When trigonal AgBa₃Te₂O₉ (P3̄m1) is calculated with r2SCAN, the absorption of a small sphere in water (400 to 700 nm) is 8.7 μm²/μm³ and the absorption of a small sphere in water (700 to 1350 nm) is 15 μm²/μm³.

We ran r2SCAN on orthorhombic La₂Ir₂CuSi₃ (lanthanum iridium copper silicide) (Amm2) and found that its absorption of a small sphere in water (400 to 700 nm) is 15 μm²/μm³ and its absorption of a small sphere in water (700 to 1350 nm) is 5.9 μm²/μm³.

When orthorhombic Zr-In compound ZrIn₂ (Pnma) is calculated with r2SCAN, the absorption of a small sphere in water (400 to 700 nm) is 12 μm²/μm³ and the absorption of a small sphere in water (700 to 1350 nm) is 5.4 μm²/μm³.

When hexagonal Mg₃IrAl₃Ge₂ (magnesium iridium aluminum germanide) (P6̄2m) is calculated with r2SCAN, the absorption of a small sphere in water (400 to 700 nm) is 11 μm²/μm³ and the absorption of a small sphere in water (700 to 1350 nm) is 7.4 μm²/μm³.

We ran r2SCAN on cubic Mn-Ni-Ru-Al compound MnNiRuAl (F4̄3m) and found that its absorption of a small sphere in water (400 to 700 nm) is 12 μm²/μm³ and its absorption of a small sphere in water (700 to 1350 nm) is 3.0 μm²/μm³.

We ran r2SCAN on Sr4GeP (P4/mmm) and found that its absorption of a small sphere in water (400 to 700 nm) is 9.7 μm²/μm³ and its absorption of a small sphere in water (700 to 1350 nm) is 2.6 μm²/μm³.

We ran r2SCAN on tetragonal Ba-Pt-Ga compound BaPt₄Ga₂ (P4₂/mnm) and found that its absorption of a small sphere in water (400 to 700 nm) is 15 μm²/μm³ and its absorption of a small sphere in water (700 to 1350 nm) is 4.8 μm²/μm³.

When ScRuGa2 (P21/m) is calculated with r2SCAN, the absorption of a small sphere in water (400 to 700 nm) is 13 μm²/μm³ and the absorption of a small sphere in water (700 to 1350 nm) is 4.5 μm²/μm³.